Calculated properties

With r2SCAN+rVV10, we obtain for α-CaF2(111) on a graphene substrate (remark: this method missed its lab check) a static permittivity of the film's bulk crystal along the normal of 7.05 and an electronic permittivity of the film's bulk crystal along the normal of 2.20.
With r2SCAN+rVV10, we obtain for t-HfO2(001) (distorted by relaxation) on a cubic ZrN(100) substrate (remark: this method missed its lab check) a static permittivity of the film's bulk crystal along the normal of 16.9 and an electronic permittivity of the film's bulk crystal along the normal of 4.48.